Computed values

Within ωB97X-D3(BJ), gaseous Pd(acac)2⁺ (doublet, cation of: bis(acetylacetonato)palladium) is found to have a Hirshfeld charge on the Pd atom of 0.70 e, a least positive Hirshfeld charge on one acetylacetonato ligand of -0.11 e, a most positive Hirshfeld charge on one acetylacetonato ligand of 0.41 e, a Hirshfeld spin population on the Pd atom of 0.05, a lowest Hirshfeld spin population on one acetylacetonato ligand of 0.01 and a highest Hirshfeld spin population on one acetylacetonato ligand of 0.93.
Within ωB97X-D3(BJ), gaseous Pd(OH)2⁺ (quartet, cation of: dihydroxopalladium) is found to have a Hirshfeld charge on the Pd atom of 0.89 e, a Hirshfeld charge on each hydroxo ligand of 0.06 e, a Hirshfeld spin population on the Pd atom of 1.50 and a Hirshfeld spin population on each hydroxo ligand of 0.75.
gaseous PdF2⁺ (quartet, cation of: palladium difluoride) was studied in ωB97X-D3(BJ) (remark: a ground state's spin is unsure), where its Hirshfeld charge on the Pd atom equals 1.25 e, its Hirshfeld charge on each F atom equals -0.12 e, its Hirshfeld spin population on the Pd atom equals 1.97 and its Hirshfeld spin population on each F atom equals 0.52.
gaseous PdI2⁺ (doublet, rearranged, cation of: palladium diiodide) was studied in ωB97X-D3(BJ), where its Hirshfeld charge on the Pd atom equals 0.55 e, its Hirshfeld charge on each I atom equals 0.23 e, its Hirshfeld spin population on the Pd atom equals 0.67 and its Hirshfeld spin population on each I atom equals 0.17.
gaseous PdOCl⁺ (triplet, cation of: chlorooxopalladium) was studied in ωB97X-D3(BJ), where its Hirshfeld charge on the Pd atom equals 0.81 e, its Hirshfeld charge on the O atom equals -0.01 e, its Hirshfeld charge on the Cl atom equals 0.19 e, its Hirshfeld spin population on the Pd atom equals 1.25, its Hirshfeld spin population on the O atom equals 1.59 and its Hirshfeld spin population on the Cl atom equals -0.84.
gaseous Pd(CO)3⁺ (doublet, cation of: tricarbonylpalladium) was studied in ωB97X-D3(BJ), where its Hirshfeld charge on the Pd atom equals 0.60 e, its least positive Hirshfeld charge on one carbonyl ligand equals 0.13 e, its most positive Hirshfeld charge on one carbonyl ligand equals 0.14 e, its Hirshfeld spin population on the Pd atom equals 0.77, its lowest Hirshfeld spin population on one carbonyl ligand equals 0.07 and its highest Hirshfeld spin population on one carbonyl ligand equals 0.08.
gaseous PdCl2(PMe3) (name: dichloro(trimethylphosphine)palladium) was studied in ωB97X-D3(BJ), where its Hirshfeld charge on the Pd atom equals 0.50 e, its least positive Hirshfeld charge on one Cl atom equals -0.44 e, its most positive Hirshfeld charge on one Cl atom equals -0.42 e and its Hirshfeld charge on the trimethylphosphine ligand equals 0.35 e.
gaseous Pd(CO)⁻ (doublet, anion of: carbonylpalladium) was studied in ωB97X-D3(BJ), where its Hirshfeld charge on the Pd atom equals -0.30 e, its Hirshfeld charge on the carbonyl ligand equals -0.70 e, its Hirshfeld spin population on the Pd atom equals 0.67 and its Hirshfeld spin population on the carbonyl ligand equals 0.33.
gaseous Pd(PMe3)⁺ (doublet, cation of: (trimethylphosphine)palladium) was studied in ωB97X-D3(BJ), where its Hirshfeld charge on the Pd atom equals 0.52 e, its Hirshfeld charge on the trimethylphosphine ligand equals 0.48 e, its Hirshfeld spin population on the Pd atom equals 0.80 and its Hirshfeld spin population on the trimethylphosphine ligand equals 0.21.
Within ωB97X-D3(BJ), gaseous PdS (name: palladium monosulfide) is found to have a Hirshfeld charge on the Pd atom of 0.26 e, a Hirshfeld charge on the S atom of -0.26 e, a Hirshfeld spin population on the Pd atom of 0.67 and a Hirshfeld spin population on the S atom of 1.33.
Within ωB97X-D3(BJ), gaseous Pd(allyl)(OH) (name: (allyl)(hydroxo)palladium) is found to have a Hirshfeld charge on the Pd atom of 0.57 e, a Hirshfeld charge on the allyl ligand of -0.14 e and a Hirshfeld charge on the hydroxo ligand of -0.43 e.
Within ωB97X-D3(BJ), gaseous Pd(hfac)2 (name: bis(hexafluoroacetylacetonato)palladium) is found to have a Hirshfeld charge on the Pd atom of 0.70 e and a Hirshfeld charge on each hexafluoroacetylacetonato ligand of -0.35 e.